Calculated properties

compound, space group, case, functional, remark, result
monoclinic gallium oxide, -, "vanadium replacing Ga, on the Ga site with 6 O neighbours at a mean 2.00 Å, net spin 1 μB at charge +1 and 2 μB at charge 0", DFT-HSE06, such energies were too low in their lab check, "vertical luminescence energy for conduction-band electron capture, initial defect charge +1 0.83 eV; E_abs for electron photoemission to the conduction band from q = 0 (vertical) 2.84 eV"
α-quartz silica, -, "Ga replacing Si neighboring Zr replacing Si, net spin 2 μB at charge +1 and 1 μB at charge 0, in a metastable form at charge +1", DFT-HSE06, the same atoms are lower as another defect; such energies were too low in their lab check, "vertical luminescence energy for conduction-band electron capture, initial defect charge +1 6.42 eV; E_opt (vertical), hole photoionization to the valence band from charge +1 1.41 eV"
monoclinic hafnium oxide, P2₁/c, "N replacing O neighboring a vacant O site, on the O site with 4 Hf neighbours at a mean 2.20 Å and the O site with 3 Hf neighbours at a mean 2.08 Å, net spin 1 μB at charge +2 and 0 μB at charge +1, in a metastable form at charge +2", HISS, one charge is never the lowest (negative U); such values missed their lab check, "vertical luminescence energy for conduction-band electron capture, initial defect charge +2 3.77 eV; E_abs for electron photoemission to the conduction band from q = +1 (vertical) 6.47 eV"
wurtzite GaN, P63mc, "interstitial F next to interstitial H, net spin 1 μB at charge +1 and 0 μB at charge 0, in a metastable form at charge 0", HISS, the same atoms are lower as another defect; such values missed their lab check, "vertical luminescence energy for conduction-band electron capture, initial defect charge +1 1.12 eV; E_opt (vertical), hole photoionization to the valence band from charge +1 2.94 eV"